DFT results

According to HSE06, Ti on the Sn site (TiSn) in Ba2TiSnO6 (space group Fm-3m, #225) has an ε(2+/0) − Ev of 0.77 eV, an Ec − ε(2+/0) of 3.71 eV, an ε(0/1-) − Ev of 3.59 eV, an Ec − ε(0/1-) of 0.89 eV, an ε(1-/2-) − Ev of 4.14 eV and an Ec − ε(1-/2-) of 0.34 eV. At the r2SCAN+rVV10 with HSE06 band edges level, Se on the Al site (SeAl) in Al4SnSe7 (space group Pc, #7) (2a (0, 0.06, 0)) shows a zero-phonon line for electron capture in charge state 0 of 1.77 eV, a Franck–Condon relaxation energy on electron trapping by the 0 charge state of 0.44 eV, an avg. phonon energy (e⁻ capture at q = 0) of 34 meV, a classical barrier height Eb for radiationless electron capture at defect charge 0 of 1.02 eV, an emission peak energy for radiative electron capture in charge state 0 of 1.33 eV and a PL FWHM (300 K, electron capture, initial charge 0) of 0.38 eV. At the r²SCAN level, a (100)-oriented LaZnIn5 surface (space group P4/mmm, #123) (top layer a half-occupied layer of In, then LaZnIn2) shows an E_surf of 0.6 J m⁻². According to r2SCAN+U, the (0001) surface of ScTiO3 (space group R-3) (ending in Sc over 3 O, from the bulk band edges) has a conduction band minimum below the vacuum level of 4.2 eV.